DFT results

According to LAK on r2SCAN geometries, an O atom (bonded to 3 In; 3.31 Å from the defect) at interstitial H (charge -1; as a hydroxyl; nearest metals Ga at 2.5 Å, In at 2.6 Å, In at 2.9 Å, Ga at 2.9 Å and In at 3.0 Å) in reduced-density amorphous InGaZnO4 (ρ = 5.24 g cm⁻³) (remark: such values missed their lab check; a learned potential made the glass; metals trap two of the electrons, and in HSE06 such forms are almost never as stable as charge +1; includes a lasting rearrangement of the glass) has a ¹⁷O QCC (C_Q) of 5.43 MHz.